First-principles data

* surface reaction cyclo[C(CH2CH3)(SiH)CHCHCHCH](ads) → EtCp(ads) + SiH(ads) on CoSi2(110) with mixed Co/Si termination: rev-vdW-DF2 C-Si distance in the transition state (breaking bond) 2.74 Å, magnitude of the transition state's imaginary frequency (rigid slab) 118 cm-1, net Bader charge on the adsorbate in the transition state -0.45 e, zero-point correction to the forward barrier -0.06 eV
* the reaction SiHC(CH3)(NCH3)2* → Me-amd* + SiH* on Co(0001), Me-amd: N,N'-dimethylacetamidinate: rev-vdW-DF2 (remark: the saddle has no imaginary mode on a rigid slab) C-Si distance in the transition state (breaking bond) 2.31 Å, net Bader charge on the adsorbate in the transition state -0.64 e, zero-point correction to the forward barrier -0.02 eV
* dissociation step *SiClCH3 → *CH3 + *SiCl on the (0001) facet of Ti5Si3 terminated by both Si and Ti: rev-vdW-DF2 (remark: the program warned about an electronic state) C-Si distance in the transition state (breaking bond) 3.62 Å, magnitude of the transition state's imaginary frequency (rigid slab) 11 cm-1, net Bader charge on the adsorbate in the transition state -1.13 e, zero-point correction to the forward barrier -0.08 eV